Formula & Symmetry & Method & Result \\
\hline
monoclinic YAu2O4 & C2/c, monoclinic & r²SCAN & elastic constant (C44) 40.7 GPa; elastic constant (C55) 55.0 GPa; elastic constant (C66) 60.5 GPa; elastic constant (C15) -28.3 GPa; elastic constant (C25) 6.4 GPa; elastic constant (C35) 10.5 GPa \\
monoclinic Mg4AgGa & C2/m, monoclinic & r²SCAN & elastic constant (C46) -2.3 GPa \\
orthorhombic MgNiIn2 & Cmcm, orthorhombic & r²SCAN & elastic constant (C11) 94.8 GPa; elastic constant (C12) 62.4 GPa; elastic constant (C13) 67.3 GPa; elastic constant (C22) 118 GPa; elastic constant (C23) 56.3 GPa; elastic constant (C33) 114 GPa \\
tetragonal Sc4CuAg3 & P4/mmm, tetragonal & r²SCAN & elastic constant (C11) 123 GPa; elastic constant (C12) 71.8 GPa; elastic constant (C13) 75.5 GPa; elastic constant (C33) 122 GPa; elastic constant (C44) 49.4 GPa; elastic constant (C66) 44.6 GPa \\